Computed values

Task: estimate the r²SCAN+rVV10 result for triclinic C$_{24}$H$_{24}$MnN$_6$O$_{10}$ in P$\bar{1}$.
Answer: conduction-band density-of-states effective mass 2.2 mₑ, CB effective density of states at 300 K 8e+19 cm⁻³, energy separation to the next conduction band of the same spin 0.10 eV, E$_{CBM}$(opposite spin) − E$_{CBM}$ 0.10 eV, m*$_{DOS}$,h 14 mₑ and effective density of states at the valence band edge at 300 K 1.3e+21 cm⁻³

Task: estimate the r²SCAN result for orthorhombic CePtSn in Pnma.
Answer: bulk modulus B$_0$ 100 GPa

Q: What does HSE06 give for monoclinic Ni$_3$OF$_5$ in P2/m?
A: The magnitude of the largest Ni magnetic moment within atomic spheres is 1.82 μB, the magnitude of the largest O magnetic moment within atomic spheres is 0.82 μB and the magnitude of the largest F magnetic moment within atomic spheres is 0.11 μB.

Q: What does r²SCAN+U give for monoclinic V$_6$O$_{13}$ in Cm?
A: The average volume of vanadium atoms by Bader partitioning is 6.9 Å3 and the average volume of oxygen atoms by Bader partitioning is 13.3 Å3.